Computed values

[PBEsol+D3(BJ)] Mg₂SSe (110) (I4̄2d), 10.2 Å thick layer: electron affinity = 3.3 eV
[hybrid DFT (HSE06)] RhMoO₅ (Pmma): net magnetic moment = 0.1 μB/atom
[WC] LiCuAl2Se4 (I-42m), neutral Cu vacancy, 32-atom cell (remark: doubtful): net spin moment of the cell = 0.022 μB, largest spin moment on one atom = 0.004 μB
[AM05] Ti₃Ni₂ (110) (P4/mmm), 4.2 Å thick layer: work function = 3.4 eV
[DFT (LDA)] BiSb₂GaSe₆ (Cm), atomically thin sheet, 1L (remark: doubtful): ionization energy = 5.7 eV
[BEEF-vdW] MgPt₂Al₂ (Pmmn): density of states within about 0.4 eV of the Fermi level = 0.402 states/eV per atom
[hybrid DFT (HSE06)] Zr3S5Te, Br substituting for S (site 1 of 2) in a sheet, 1 in 20: calculated widest gap near the Fermi level = 1.438 eV, calculated gap between filled and empty levels = 0.000 eV
[DFT (r2SCAN)] ramsdellite-type TiO₂, Lu-on-Ti substitution (Lu_Ti), 1/8 substitution (remark: doubtful): calculated widest gap near the Fermi level = 1.904 eV; vs lab value: undoped TiO2 (phase not stated): band gap = 3.0 eV (298 K)
[SCAN+rVV10] AgIn₄ (110) (I4/mmm), 4.6 Å thick layer (remark: doubtful): density of states within about 0.2 eV of the Fermi level = 0.454 states/eV per atom
[DFT-PBEsol] V2RhC (P63/mmc), (11-20) surface, 4.2 Å film: surface energy = 3.2 J/m2
[MACE-MPA-0+D3(BJ) (machine-learned potential)] Zn₂In₂S₅, neutral vacancy on the Zn sublattice (V_Zn) (site 1 of 2) in a sheet, 36-site supercell, all Δμ = 0 relative to the elemental phases (remark: doubtful: the cell, or its vacuum, may be too small for this result): formation energy = 2.0 eV
[HISS+SOC] SnPt2O6 (C2/m): mean electron effective mass = 1.07 m_e